First-principles data

compound & space group & case & functional & remark & result \\
\hline
hexafluoroacetylacetone (enol) adsorbed on Si0.5Ge0.5(100)-(2×1), with one H on each dimer atom & - & coverage 0.82 per nm², intact & RPBE-D3//r2SCAN+rVV10 & not checked against measurements; one random arrangement of the alloy; at best metastable, as a reacted form is lower in r2SCAN+rVV10 & E_ads (negative for stable adsorption) -0.28 eV \\
acidic hydrolysis of Si(NHSiH₃)(OSiH₃)(OH)-OSiH₃ (a SiON cluster model) at the Si-O bond by H₃O⁺ in aqueous solution & - & 3 extra explicit H2O, [etchant] = 1 M, associative pathway & PBE0-D3(BJ)/SMD//B3LYP-D4 & this method missed its lab check; the change with temperature is unreliable & log10 k (Eyring, per bond, k in s⁻¹, 80 °C, 1 M etchant) 2.1; log10 k (Eyring, per bond, k in s⁻¹, 160 °C, 1 M etchant) 2.3 \\
BPSG with an atomic ratio B:P:Si = 3:2:14 (modeled as Si₂₈B₆P₄O₇₅) & - & reaction Si-O + NH3 → Si-NH2 + H-O of one molecule with one Si-O bond, a single typical 1.61 Å bond between the attacked Si (bound to 4 O) and the leaving O (bound to 2 Si, bond angle 150°) & transition-state theory on r2SCAN+rVV10 & not checked against measurements; the glass is a bond-switching model; other bonds change too; no tunnelling or back reaction & log10 per-bond rate (s⁻¹, equilibrated with 1 bar of gas, 400 °C) -9.2; log10 per-bond rate (s⁻¹, equilibrated with 1 bar of gas, 900 °C) -3.2 \\
N₂H₄* + F* -> NH₂NH* + HF* on N/Ti-terminated TiN (100) & - & - & optB88-vdW//rev-vdW-DF2 & the same calculation in rev-vdW-DF2 missed its lab check; freeing the products takes more than this barrier; only an estimate, as no saddle converged; a reactant or product has no intact minimum & ΔE‡ from the separately adsorbed reactants 1.26 eV \\
*CNH → *CN + *H on Al₃Ta(110) (Al-terminated) & - & - & harmonic transition-state theory on optB88-vdW//rev-vdW-DF2 & the same calculation in rev-vdW-DF2 missed its lab check on barriers & decadic logarithm of the forward rate coefficient in s⁻¹ at 200 °C 3.8; decadic logarithm of the forward rate coefficient in s⁻¹ at 300 °C 5.4; decadic logarithm of the forward rate coefficient in s⁻¹ at 400 °C 6.6; log10 of the reverse rate constant in s⁻¹ at 300 °C, per site at unit coverages 4.3 \\
gas-phase reaction cyclo[CH(CH3)CH2CH2CH2CH2] → cyclo[CH2CH2CH2CH2CH] + CH3 & - & - & PBE0-D3(BJ) & - & molar enthalpy of reaction at 298 K 346.5 kJ/mol; reaction entropy at 298 K and 1 bar 168 J/(mol K) \\
an adlayer of acac on Sc/Si-terminated ScSi(010) (axes c < a < b) & - & 1.6 nm² cell, acac: acetylacetonate & rev-vdW-DF2 & not checked against measurements; the program warned about an electronic state; may be far too high, as forms that rebuild the surface were set aside & average formation energy per adsorbate at a coverage of 4.4 nm⁻², relative to gas-phase CH₄, H₂O and H₂ 3.16 eV \\
otherwise clean GaN(11-20) & - & reaction H2O(g) + CH3* → OH* + CH4(g) (exchange with a surface group; the molecule's H atom bonds to the surface group's C atom, and the rest of the molecule stays on the surface) at a surface Ga atom, a neighbouring N bears H, 1.14 nm² cell & RPBE//r2SCAN+rVV10 & not checked against measurements & energy change on reactant adsorption (adsorbed minus separated) -0.86 eV; energy of reaction ΔE_r (reactants and products both separated) -0.20 eV \\
aqueous acid–base equilibrium [Cu(C₂H₄NO₂)(H₂O)] ⇌ H⁺ + [Cu(C₂H₄NO₂)(OH)]⁻ & - & ligand, in any protonation state: glycinate & ωB97M-V/SMD//B3LYP-D4 with 12 explicit outer waters & this method missed its lab check; the method's mean absolute error on like measurements is 1.6 log units & −log₁₀ K_a (T = 25 °C) 9.0; Δ_rG° at 25 °C 51.4 kJ/mol \\
3C-silicon carbide & F-43m & O(C)–V(Si) complex, 3C polytype, charge -1, spin 1/2, about Cs symmetry, nucleus: C with 3 Si at 1.83 Å, with the most spin & HSE06 & - & smallest-magnitude principal value of the ¹³C hyperfine tensor 73.4 MHz; ¹³C hyperfine tensor eigenvalue with the second-largest absolute value 73.7 MHz; largest-magnitude principal value of the ¹³C hyperfine tensor 247 MHz; part of the ¹³C hyperfine constant a_iso due to core-electron spin polarization -66.0 MHz \\
W-substituted orthorhombic Pca2_1 HfO₂ (W on 12.5% of cation sites) compensated by vacancies on 6.25% of cation sites & - & mechanically free, single Hf₂₆W₄O₆₄ SQS, monodomain, long axis as 1, polarization as 3, sign of P taken from the fluorite reference & r2SCAN+rVV10 & not checked against measurements; uncertain, as one strain is very soft & piezo coefficient d33 -2.9 pm/V; piezo coefficient d31 -12.8 pm/V; piezo coefficient d32 -1.8 pm/V; piezo coefficient d15 -12.1 pm/V; piezo coefficient d24 5.3 pm/V \\
amorphous phase of In-Ga-Zn-O with 10:1:1 cation stoichiometry & - & O atom (of a hydroxyl; neighbours Zn at 2.06 Å (which has 4 O), In at 2.24 Å (6 O), In at 2.30 Å (6 O); H at 0.972 Å; 0.97 Å from the defect) at interstitial H (charge -1; as a hydroxyl; nearest metals Zn at 2.5 Å, In at 2.6 Å, In at 2.7 Å, In at 3.4 Å and In at 3.6 Å) & LAK ΔSCF on r2SCAN geometries & a learned potential made the glass; it may ionize in a larger cell; metals trap two of the electrons, and in HSE06 such forms are almost never as stable as charge +1; includes a lasting rearrangement of the glass; without the cell's charged background, about 0.2 eV higher per unit of positive charge & O 1s XPS binding energy shift vs. the mean over O atoms in the defect-free film 2.29 eV \\